DFT results

According to harmonic transition-state theory on RPBE//rev-vdW-DF2, the reaction Al(Me-amd)I* → AlI* + Me-amd* on Al/Cu-terminated θ-CuAl2(101) (Me-amd: N,N'-dimethylacetamidinate) has a log10(k_f/s⁻¹) at 200 °C of 1.8, a log10(k_f/s⁻¹) at 300 °C of 3.6, a log10(k_f/s⁻¹) at 400 °C of 4.8 and a base-10 logarithm of the per-site reverse rate constant in s⁻¹ at 300 °C and unit coverages of 4.9.
According to DD-PBE0 on HSE06 geometries, a Mg-for-Hf substitution complexed with a Si-for-Hf substitution in ferroelectric orthorhombic HfO2 (charge -1, spin 1/2, about C1 symmetry, nucleus: Si with 6 O at 1.75 to 1.89 Å, part of the defect, 1.75 Å from the atom with the most spin) (remark: this charge is never the stable one; the electron may be partly the host's own) has a net spin within the atom's Voronoi cell of -0.013 electrons.
At the HSE06-D3(BJ)//r2SCAN+rVV10 level, the reaction O-H* + O-SnMe(NMe2)2* → (O)2SnMe(NMe2)* + HNMe2 (later ligand exchange; following O-H* + SnMe(NMe2)3 → O-SnMe(NMe2)2* + HNMe2; the grafted Sn is bonded to one O of the surface) on a-SiO2 at a surface coverage of 4.1 OH/nm² (A_cell = 1.45 nm²) (remark: one patch of a glass that a learned potential made) shows an energy of the slab's lowest unoccupied state relative to the vacuum level after reaction and removal of any gas-phase product of -1.48 eV.
At the r2SCAN+rVV10 level, Ca-doped layered hexagonal ZnS (4.17% of cation sites, layers held flat) (fully relaxed, single Zn46Ca2S48 SQS) (remark: not checked against measurements) shows an energy referenced to the wurtzite polymorph of 317.8 meV per formula unit.
At the DFT (r2SCAN) level, an O atom (bonded to 3 In and 1 Zn; 3.52 Å from the defect) at interstitial H (charge -1; as H on metal; nearest metals Zn at 1.7 Å, In at 1.9 Å, In at 2.3 Å, In at 3.1 Å and In at 3.4 Å) in amorphous In-Zn-O with In:Zn = 5:1 (remark: such values missed their lab check; a learned potential made the glass; usually not the lowest form at this charge) shows a C_Q(¹⁷O) of 3.32 MHz and a η_Q of 0.69.
According to r2SCAN+rVV10 on r2SCAN geometries, Ni_i in amorphous La2Hf2O7 (total charge +2, E_F halfway between the band edges, sample mean over cells with the metal at each cell's lowest-energy site) (remark: not checked against measurements; a learned potential made the glass) has a solution energy relative to bulk Ni of 0.99 eV and an E_sol (ref. free Ni atom) of -3.85 eV.
According to r2SCAN on r2SCAN+rVV10 geometries, γ-InSe (R3m) with 3.12 at.% of the Se sublattice occupied by As (5.3×10^20 cm^-3) (bulk layered crystal, periodic neutral dopants, site beside 3 In (lower half of its layer, along z), undoped r2SCAN+rVV10 lattice, site symmetry 3m, no SOC) (remark: not checked against measurements; another form is close in energy, and other methods may prefer it) has a band velocity at the Fermi surface normalized to the undoped band's (corrected for the dopant array's band folding) of 0.98, a spectral weight retained by the unfolded band at E_F of 70 %, a projection of the band onto As atoms at the Fermi surface of 13 % and a pre-doping band weight on the replaced atom at E_F of 2.2 %.
According to DFT (r2SCAN), a Li-for-Ga substitution complexed with a Sn-for-Ga substitution in GaN (global-minimum configuration found for each charge state) (remark: not checked against measurements) has a P_min (q = 0), lowest principal value of the elastic dipole tensor P_ij (P > 0 for expansion) of 6.9 eV, an intermediate eigenvalue of the elastic dipole tensor in charge state 0 (positive for lattice expansion) of 8.6 eV and a largest eigenvalue of the defect force-dipole tensor at charge 0 (positive when the defect expands the lattice) of 11.2 eV.
According to DFT (r2SCAN), Bi on Hf's site in HfSiO4 (I41/amd) (charge +1) (remark: such values missed their lab check) has an O 1s core-electron binding energy shift ΔCEBE referenced to defect-free bulk (initial-state model, mean of 4 atoms at a distance of 2.1 Å from the defect centre) of 1.04 eV and an O 1s core-electron binding energy shift ΔCEBE referenced to defect-free bulk (initial-state model, mean of 4 atoms at a distance of 2.3 Å from the defect centre) of 0.79 eV.
According to r2SCAN+rVV10, a gain peak (mostly the up-and-down vibration of H bonded to three Mo) in the infrared difference spectrum (after less before, reacting groups only, field normal to the surface, 20 cm-1 line width) of the step N2H4 → NHNH2* + H* (N2H4 dissociates at a bond to H) on Mo(110), with half a layer of O in threefold hollows (2×1) (1.1 nm² cell) (remark: not checked against measurements; the product may have lower forms) has an increase in I_IR per cell, reported as one line of the same peak amplitude of 1.9 km/mol.
At the transition-state theory on r2SCAN+rVV10 with PBEsol's prefactor level, a single Al adatom on Zr(0001) (remark: this method missed its lab check on barriers; the slab's magnetism may be an artefact; only a scale, as the barrier is under 3 kT) shows a single-path hopping rate in the most favorable direction at 400 °C of 2.7e+11 s⁻¹.
According to hybrid DFT (HSE06), a Pt-for-Ti substitution in tetragonal SrTiO3 (charge +1, spin 1/2, about C1 symmetry, nucleus: O with 1 Pt at 1.94 Å, 1 Ti at 2.04 Å and 3 Sr at 2.66 to 2.78 Å, 1.94 Å from the atom with the most spin) (remark: some of the distortion may be the host's own) has a l = 1 component of the spin population in the atom's PAW sphere of 0.095 electrons.
At the RPBE-D3//r2SCAN+rVV10 level, RuCp2 adsorbed on fluorinated α-Al2O3(0001), with 5.1 terminal F and 5.1 bridging F per nm² (not dissociated, surface concentration 0.73E14 cm-2) (remark: not checked against measurements; a bond of the surface opens) shows an adsorption energy E_ads (negative = exothermic) of -0.97 eV.
According to r2SCAN on r2SCAN+rVV10 geometries, a surface Rh atom (bonded to 9 Rh, and to C and Ru of the adsorbate; 0.2 Å above the adsorbate-free surface's top heavy atom) beside intact adsorbed Ru(EtCp)2 on Rh(111) (clean surface) (1.01 nm⁻² coverage) (remark: partly dissociated, with a bond stretched by over 18%) has an atoms-in-molecules (AIM) charge on Rh in the ground state of 0.03 e and a Bader charge on Rh in the core-hole state, including the charge of the hole of -0.09 e.
At the DFT (r2SCAN) level, an O atom (bonded to 3 In; 3.61 Å from the defect) at an O vacancy holding one H (charge +1; as H on metal; the missing O was bonded to 4 In; nearest metals In at 2.0 Å, In at 2.1 Å, In at 2.2 Å, In at 2.9 Å and In at 3.5 Å) in In2O3 in the amorphous state (remark: not checked against measurements; a learned potential made the glass; without the cell's charged background, about 0.2 eV higher per unit of positive charge; with the core hole its sign may differ) shows an initial-state contribution to the O 1s binding energy shift from the average over O atoms in the defect-free film of -0.13 eV and an O 1s BE shift (initial state only, same atom, defective minus pristine) of -0.02 eV.
At the ωB97M-V//r2SCAN+rVV10 level, the reaction NH3(g) → NH2* + H* (dissociative adsorption; NH2 goes to the Sc atom and H to the N atom) at two bonded surface atoms (bare Sc and bare N) on clean GaN(10-10) surface (in-plane supercell area 1.32 nm²) (remark: not checked against measurements) shows a ΔE_ads before reaction (negative if bound) of -1.60 eV and an energy of the product relative to the separated reactants of -2.01 eV.
At the RPBE on rescaled r2SCAN geometries (VASP) level, Sc solute atom at an Ag lattice site, coherent TB on (111), in Ag (Fm-3m) (relative to the bulk site) (remark: not checked against measurements) shows an E_seg (hexagonal stacking, 0.0 Å from the fault midplane) of 0.002 eV and a relative energy of the site with local cubic stacking at a distance of 2.4 Å from the middle of the fault of -0.001 eV.
At the r2SCAN on HSE06 geometries level, an Ag-for-Al substitution in AlN (charge -1, spin 1/2, about C3v symmetry, nucleus: Al with 4 N at 1.84 to 1.91 Å, 4.97 Å from the atom with the most spin, mean of 3 alike) (remark: the isotropic part lacks core polarization) shows an isotropic hyperfine parameter a for ²⁷Al of 1.84 MHz and a ²⁷Al dipolar hyperfine coupling b (A_∥ = a_iso + 2b) of 0.89 MHz.
According to r2SCAN ΔSCF on r2SCAN+rVV10 geometries, a surface Y atom (bonded to 5 O, and to 2 F of the adsorbate; 0.8 Å below the adsorbate-free surface's top heavy atom) beside reacted MoF6 (split into F5Mo (on O and Y) and F (on Y)) on bare bixbyite Y2O3(111) (coverage 0.52 per nm²) (remark: its lab check passed, but had no case like this; its calibration, in a metal, may not carry over; other products may be lower; less sure for a transition metal in a compound) has an Y 3d5/2 core ionization energy (relative to the vacuum level of the surface with no adsorbate, calibrated using one experimental peak) of 161.19 eV.
At the HSE06 ΔSCF level, a Ga atom (bonded to 1 O at 1.79 Å and 2 N at 1.84 to 1.85 Å; bonded to the added O; 0.9 Å into the GaN from the interface at the Ga face (0001) of GaN) at a Ga dangling bond (backed by three N) with added O (charge +1; 0.3 Å into the GaN from the interface at the Ga face (0001) of GaN) in a stack of slab of GaN with SiO2-covered polar faces (remark: atoms' shifts narrowly missed their lab check; one small model of the interface) shows a ΔBE (Ga 2p, same atom, with defect minus without) of 1.77 eV.
At the HSE06 on r2SCAN geometries level, a Ga atom (bonded to 4 O; 3.84 Å from the defect) at an O vacancy (charge 0; the missing O was bonded to 2 In and 2 Ga; nearest metals Ga at 1.0 Å, Ga at 2.2 Å, In at 2.2 Å, In at 2.8 Å and Ga at 3.2 Å) in amorphous In-Ga-O with In:Ga = 1:5 (remark: such values missed their lab check; a learned potential made the glass; the sign means little, as η is near 1) shows a ⁷¹Ga QCC (C_Q) of 22.2 MHz.
At the DFT (r2SCAN) level, TiSi2 (P6_222) (C40 crystal, stretched in the [0001] direction, cell otherwise free to relax) (remark: past the first instability in r2SCAN) shows a length of the most stretched Si–Si bond at 12.5% tensile strain of 2.787 Å, a length of the most stretched Si–Si bond at 15% tensile strain of 2.834 Å, a length of the most stretched Si–Si bond at 17.5% tensile strain of 2.882 Å, a length of the most stretched Si–Si bond at 20% tensile strain of 2.931 Å, a length of the most stretched Si–Si bond at 22.5% tensile strain of 2.978 Å and a length of the most stretched Si–Si bond at 25% tensile strain of 3.027 Å.
According to DD-PBE0, Cl-doped amorphous Ga-Zn-O (one Cl_O, Ga:Zn = 1:1) (averaged over sites) (remark: a learned potential made the glass; not checked against measurements) has an O vacancy filling energy relative to ½Cl2 (q = 0 empty, q = +1 filled, E_F at the CBM, negative if exothermic) of -1.05 eV and an O vacancy filling energy relative to ½Cl2 (q = +2 empty, q = +1 filled, E_F at the CBM, negative if exothermic) of -3.34 eV.
At the RPBE ΔSCF on r2SCAN+rVV10 geometries level, a C atom (in a molecule with no bond to the surface; bonded to H, 2 C and Ru; one of 8 alike) of intact adsorbed Ru(EtCp)2 on Ru(0001) with 1 ML of H in fcc sites (0.99 nm⁻² coverage) (remark: its lab check passed, but had no case like this; the hole is probably overscreened in this small cell) shows a C 1s binding energy (referenced to the Fermi level, calibrated to one measured line) of 284.36 eV.